formula  symmetry  system  functional  remark  total magnetic moment per atom [μB/atom]  measured
orthorhombic KRbNiO2  Cmcm  -  PBE+U  -  0.40  -
tetragonal FeCo4  I4/mmm  -  GGA-PBEsol  -  1.76  Fe0.2Co0.8 (alloy): saturation moment per atom 1.95 μB
orthorhombic FeCoPd2(110) surface  Pmmm  6.6 Å film  PW91  -  1.45  -
tetragonal Mn2ZnAl(110) surface  P4/mmm  5.7 Å film  GGA-PBEsol  -  1.40  -
Cu  -  (110) film, about 10 Å thick, with Fe for the outermost Cu  DFT-LDA  -  0.76  -
hexagonal Ta3Co3Ge2Si  P-62m  -  GGA-PBE  -  0.15  -
tetragonal KFe2As2(101) surface  I4/mmm  7.1 Å film  r2SCAN meta-GGA  -  0.82  -
tetragonal Co2B (dicobalt boride)  I4/mcm  (101) slab, 8.0 Å film  GGA-PBEsol  -  0.66  -
hexagonal CoPd  P-6m2  -  GGA-PBEsol  -  1.11  CoPd (Fm-3m): saturation moment per atom 1.16 μB (extrapolated to 0 K and infinite field, magnetic induction)
HfTiV2O8  Pm  -  GGA-PBEsol  -  0.17  -
orthorhombic CoNiSi2(110) surface  Pmm2  4.3 Å film  r²SCAN+rVV10  -  0.24  -
Al2Cu  -  film with its surfaces parallel to the (100) planes, about 9 Å thick, with Co for the outermost Al  r2SCAN meta-GGA  -  0.26  -
tetragonal Fe2CoNi(110) surface  P4/mmm  8.1 Å film  AM05  doubtful: the cells may differ in a second way, such as a distortion that only some of them made, so their differences needn't come from the stated change  1.98  -
tetragonal Ta2RuCo(110) surface  P4/mmm  6.4 Å film  GGA-PBEsol  not the ground state  0.09  -
orthorhombic CdMnTe2  Pmn2_1  -  GGA-PBE  not the ground state  1.25  -
alpha-dicobalt silicide(001) surface  -  3.5 Å film  GGA-PBEsol  -  0.64  -
FeSi2  Fm-3m  (111) surface, 15.6 Å film  GGA-PBE  -  0.00  -
awaruite (FeNi3)  -  -  r2SCAN meta-GGA  -  1.31  saturation moment per atom 1.2 μB (Cu3Au type, 0 K, ordered state)
L10 iron palladium(110) surface  -  5.7 Å film  GGA-PBEsol  -  1.74  -
CoAl  R-3m  (11-20) surface, 9.4 Å film  DFT-LDA  -  0.33  -
CoCuAl  P3m1  (11-20) surface, 5.3 Å film  GGA-PBE  -  0.42  -
hexagonal RhCo  P-6m2  -  GGA-PBE  -  1.27  -
MnBiSbTe4  R3m  sheet, 2 layers  HSE03  -  0.71  -
CoCu2  -  (001) film, about 11 Å thick, with Ni for the outermost Cu  BLYP  -  0.77  -
bcc Fe  Im-3m  -  r2SCAN meta-GGA  -  2.64  saturation moment per atom 2.22 μB (from saturation magnetisation)
orthorhombic FeCo2Pt(110) surface  Pmmm  4.2 Å film  GGA-PBEsol  -  1.67  -
trigonal NiGa2S4 (nickel gallium sulfide)  P-3m1  2D sheet, 2 layers  PBE+D3(BJ)  not the ground state  0.29  -
hexagonal Co3Ge2  P-6m2  -  r2SCAN meta-GGA  -  0.62  -
monoclinic ScMnAu4(010) surface  C2/m  7.2 Å film  GGA-PBE  -  0.71  -
orthorhombic FeNbO4 (iron(III) niobate)  Cmmm  (100) slab, 13.0 Å film  GGA-PBEsol  not the ground state  0.73  -
orthorhombic MnFeCo  Fmm2  -  GGA-PBEsol  doubtful  1.71  -
tetragonal Mn2CoNi(110) surface  P4/mmm  4.0 Å film  GGA-PBE  -  2.16  -